Calculations on rhombohedral FeTlCl6 in #148 (parallel (FM) spin order) with GAM yield a largest on-site spin moment of 3.854 μ_B. With TASK, we obtain for BaSrAl4O8 in P1 a calculated direct band gap of 6.964 eV. Calculations on tetragonal Pt3AuY2 in #99 (using the Y2AuAg3 cell parameters) with TM (remark: doubtful) yield an average DOS within approximately ±0.2 eV of the Fermi level of 0.438 states/eV per atom. With HSEsol, we obtain for orthorhombic PtSnO4 in #65 (biaxial ε∥ = -1.5%, (100) plane) a calculated energy gap of 1.64 eV. With WC, we obtain for Rb2VBr5 in I4mm (-2.4% uniaxial strain along [001], other dimensions held) a near-EF spin polarization of 100 % and a largest on-site spin moment of 1.827 μ_B. Calculations on tetragonal CuAg7 in #123 (biaxial ε∥ = +2%, (110) plane) with DFT-PBEsol yield an average DOS within approximately ±0.2 eV of the Fermi level of 0.283 states/eV per atom, a strain energy of 4.343 meV atom⁻¹ and a half-trace of the in-plane stress tensor (compression negative) of 2.170 GPa. With SevenNet-l3i5 (machine-learned potential), we obtain for tetragonal InPd5Lu4 in #123 (remark: without LO-TO splitting) a highest optical phonon frequency at Γ of 133 1/cm. Calculations on tetragonal Ni2AuCuCo in #99 (biaxial ε∥ = +1.6%, (001) plane) with TM yield a total magnetic moment per atom of 0.54 μ_B/atom. Calculations on Sr2Cu3O5 in Cmmm (+1.6% uniaxial strain along [100]) with vdW-DF2 yield an average DOS within approximately ±0.2 eV of the Fermi level of 0.320 states/eV per atom. Calculations on hexagonal Ta2Ca3O3S4 in #173 with DFT-PBEsol yield a volume of 18.1 Å³/atom. With DFT-PBEsol, we obtain for tetragonal PdMnCo2 in #129 an average DOS within approximately ±0.2 eV of the Fermi level of 1.318 states/eV per atom, a near-EF spin polarization of 0.08 %, a largest on-site spin moment of 2.422 μ_B, a M_orb for the most magnetic atomic species of 0.011 μ_B, an isotropic shear modulus μ (Hill approximation) of 89.14 GPa and a VRH Young's modulus of 231.4 GPa. With GFN1-xTB (tight binding), we obtain for hexagonal SiGe in #187 a volume of 23.2 Å³/atom.